Simulation summary

Crystal	Symmetry	Case	Theory	Remark	Result	observed
Na2TaNbO6	Pmm2	-	HSE06@PBE	-	theoretical band-gap energy 3.88 eV	-
trigonal NaAgCl₂	P3̄m1	-	r²SCAN	doubtful	orientationally averaged effective hole mass (harmonic average) 1.531 m0	-
rock-salt BaTe	Fm-3m	-	GGA-PBEsol	-	theoretical density 5.199 g/cc; avg. NN distance r_NN 3.485 Å; unit cell dimension a 6.969 Å; mean distance d_avg of the 6 nearest atoms from the Te site 3.485 Å	density = 5.13 g/cm³ (298 K), a = 6.99 Å (rock-salt, 298 K)
orthorhombic ZrTaSi₄	Amm2	-	revPBE	-	theoretical band-gap energy 0.00 eV	-
Au7Ag3Sn2Bi3	P3m1	-	PET-OMAD-S (machine-learned potential)	without LO-TO splitting	highest optical phonon frequency at Γ 159 1/cm	-
tetragonal CaSrO₄	I422	+3% uniaxial strain along [001], other dimensions held	GGA-PBEsol	-	strain energy per atom 7.824 meV/atom; uniaxial normal stress (compression negative) 6.632 GPa	-
orthorhombic LaNbO₄	Cmmm	-	r²SCAN	-	formation enthalpy -3.20 eV atom⁻¹	-
rhombohedral B₆N₅P	R32	-	rSCAN	-	orientationally averaged effective hole mass (harmonic average) 0.482 m0	-